{"formula": "amorphous In2O3", "case": "O atom (of those within 4 Å) whose 1s level changes most at an O vacancy (charge 0)", "xc": "DFT-r2SCAN", "remark": "such values missed their lab check; a learned potential made the glass; most sites may ionize in a larger cell; some sites aren't minima in HSE06; some sites include a lasting rearrangement of the glass", "site-averaged magnitude of C_Q for ¹⁷O (12 sites) [MHz]": 3.72, "¹⁷O NMR quadrupolar coupling magnitude abs(C_Q), lowest of 12 sites [MHz]": 1.33, "highest absolute value of C_Q(¹⁷O) across 12 sites [MHz]": 5.85, "1σ variation over 12 sites in the unsigned ¹⁷O NMR quadrupolar coupling C_Q [MHz]": 1.30, "size of the quadrupole coupling C_Q of ¹⁷O (mean over the 5 sites where it's bonded to 3 In) [MHz]": 4.71, "size of the quadrupole coupling C_Q of ¹⁷O (mean over the 7 sites where it's bonded to 4 In) [MHz]": 3.01}
{"formula": "(101)-oriented alpha-cristobalite SiO2 with 4.9 Q3 Si-OH surface sites per nm²", "case": "band of the antisymmetric Si-C stretch of CH3 bonded to Si (mixed with the skeletal bend at Si bonded to two C, Cl and O; rock of CH3 bonded to Si; one mode per cell) at the reacting site after the step O-H* + SiMe3Cl → O-SiMe2Cl* + CH4, A_cell = 1.6 nm²", "xc": "r²SCAN+rVV10", "remark": "the product may have lower forms", "average length of the bonds undergoing the stretching vibration [Å]": 1.840, "Cartesian force constant of the bonded pair projected onto the bond axis [eV/Å²]": 16.4, "weight of the assigned motion in the band [%]": 51}